Simulation summary

1. clean (100)-oriented TiN surface, surface Ti atom (bonded to 5 N, and to F of the adsorbate; 0.1 Å above the adsorbate-free surface's top heavy atom; one of 2 alike) beside reacted F2 (split into 2 × F (on Ti)), coverage = 0.86/nm2: RPBE ΔSCF on r2SCAN+rVV10 geometries (remark: its lab check passed, but had no case like this; other products may be lower) titanium 2p3/2 core-electron binding energy shift (ΔCEBE) from the same level in the substrate 0.80 eV
2. clean (101)-oriented anatase-type TiO₂ surface, surface Ti atom (bonded to 5 O, and to F of the adsorbate; 0.7 Å below the adsorbate-free surface's top heavy atom; one of 2 alike) beside reacted MoF6 (split into F5Mo (on O and Ti) and F (on Ti)), coverage = 0.86/nm2: r2SCAN ΔSCF on r2SCAN+rVV10 geometries (remark: its lab check passed, but had no case like this; other products may be lower; less sure for a transition metal in a compound) titanium 2p3/2 core-electron binding energy shift (ΔCEBE) from the same level in the substrate -0.03 eV, Ti 2p3/2 XPS shift due to initial-state effects, measured from the substrate's own peak -0.25 eV, final-state (screening) contribution to the Ti 2p3/2 binding energy shift from the substrate line 0.22 eV
3. bare C54-TiSi2(001), surface Ti atom (bonded to 7 Si, and to O of the adsorbate; level with the adsorbate-free surface's top heavy atom; one of 2 alike) beside reacted H2O2 (split into OH (on Ti) and OH (on Si and Ti)), coverage 0.64 per nm²: PBEsol ΔSCF on r2SCAN+rVV10 geometries (remark: its lab check passed, but had no case like this; the thin slab distorts; the surface is metastable, as it has a lower form; other products may be lower) titanium 2p3/2 core-electron binding energy shift (ΔCEBE) from the same level in the substrate 0.67 eV
4. clean (110)-oriented RuAl surface, Ti atom (in Cl3Ti; bonded to 3 Cl, and to Ru and 2 Al of the surface) of reacted TiCl4 (split into Cl3Ti (on Al and Ru) and Cl (on Al and Ru)), coverage = 1.00/nm2: PBEsol ΔSCF on r2SCAN+rVV10 geometries (remark: not checked against measurements; other products may be lower; less sure for a transition metal in a compound) Ti 2p3/2 CLS relative to Ti coordinated to 4 Cl in an isolated TiCl₄ molecule, with the pre-adsorption surface work function added -5.15 eV
5. Ru(0001) (clean surface), Ti atom (in C4H12N2Ti; bonded to 2 N, and to 4 Ru of the surface) of the adsorbed product of the step Ti(NMe2)3* → Ti(NMe2)2* + NMe2* (earlier: Ti(NMe2)4 dissociates at its bond to NMe2), coverage = 0.99/nm2: RPBE ΔSCF on r2SCAN+rVV10 geometries (remark: not checked against measurements; the product may have lower forms; less sure for a transition metal in a compound) core-level Ti 2p3/2 binding-energy shift (relative to Ti bonded to 4 N in gaseous Ti(NMe2)4, after adding the adsorbate-free surface's work function) -1.31 eV
6. hydroxylated α-Al2O3(0001), with 15.3 bridging OH per nm², Ti atom (bonded to 4 I, and to 3 O of the surface) of intact adsorbed TiI4, coverage 0.73 per nm²: PBEsol ΔSCF on r2SCAN+rVV10 geometries (remark: not checked against measurements; less sure, as electrons probably drifted into a level that the hole pulls down; less sure for a transition metal in a compound) core-level Ti 2p3/2 binding-energy shift (relative to Ti bonded to 4 I in gaseous titanium tetraiodide) -1.84 eV
7. Mo(110) (clean surface), Ti atom (in C6H18N3Ti; bonded to 3 N, and to 2 Mo of the surface) of the adsorbed product of the step Ti(NMe2)4 → Ti(NMe2)3* + NMe2*, coverage = 0.89/nm2: r2SCAN ΔSCF on r2SCAN+rVV10 geometries (remark: not checked against measurements; the product may have lower forms; less sure for a transition metal in a compound) core-level Ti 2p3/2 binding-energy shift (relative to Ti bonded to 4 N in gaseous Ti(NMe2)4, after adding the adsorbate-free surface's work function) -1.53 eV, initial-state part of the Ti 2p3/2 shift (relative to Ti bonded to 4 N in gaseous Ti(NMe2)4, after adding the adsorbate-free surface's work function) 1.43 eV, final-state (screening) part of the Ti 2p3/2 shift (relative to Ti bonded to 4 N in gaseous Ti(NMe2)4, after adding the adsorbate-free surface's work function) -2.96 eV